First-principles data

With r²SCAN+D3(BJ), we obtain for trigonal InSiTe3 in P-31m an average volume per atom of 31 Å3/atom.